At the PBEsol with a finer k-mesh on r²SCAN+rVV10 geometries level, a short-circuited Ir(110)/ZrO2(001)/Ir(110) capacitor with a monoclinic (P21/c) film (8 cation planes thick, clamped to the polar phase's lattice, twofold axis a along the polar phase's long axis, fcc Ir strained to fit the film, abrupt single-domain model) (remark: not checked against measurements) shows a total energy of the capacitor minus that of its polar-film counterpart of -41 meV per formula unit. According to r²SCAN+rVV10, a shorted capacitor of tetragonal (P42/nmc) Hf0.5Zr0.5O2 (100) between Ru(0001) electrodes (8 cation planes thick, ordered alloy, clamped to the polar phase's lattice, pseudocubic indices, fourfold axis in the plane along the polar phase's long axis, hcp Ru strained to fit the film, abrupt single-domain model) (remark: not checked against measurements; the electrode is strained by up to 5.9%) has a total energy of the capacitor minus that of its polar-film counterpart of 87 meV per formula unit and a part of the energy relative to the polar capacitor that comes from the two interfaces and the field of 0.23 J/m². According to PBEsol on r²SCAN+rVV10 geometries, monoclinic P21/c HfO2 (001) sandwiched between O-terminated RuO2(100) electrodes under short-circuit conditions (8 cation planes thick, clamped to the polar phase's lattice, twofold axis a along the polar phase's long axis, rutile RuO2 strained to fit the film, single domain) (remark: not checked against measurements; an electrode reconstructed; an interface reacted; an energy is sensitive to spin; an electrode reconstructed in the reference capacitor) has a total energy of the capacitor minus that of its polar-film counterpart of -10 meV per formula unit and a part of the energy relative to the polar capacitor that comes from the two interfaces and the field of 0.42 J/m². At the r²SCAN+rVV10 level, a shorted capacitor of tetragonal (P42/nmc) Hf0.5Zr0.5O2 (100) between Pt(110) electrodes (8 cation planes thick, ordered alloy, clamped to the polar phase's lattice, pseudocubic indices, fourfold axis in the plane along the polar phase's long axis, fcc Pt strained to fit the film, abrupt single-domain model) (remark: not checked against measurements; the electrode is strained by up to 5.7%; an electrode reconstructed; an electrode reconstructed in the reference capacitor) shows a total energy of the capacitor minus that of its polar-film counterpart of 32 meV per formula unit and a part of the energy relative to the polar capacitor that comes from the two interfaces and the field of -0.31 J/m².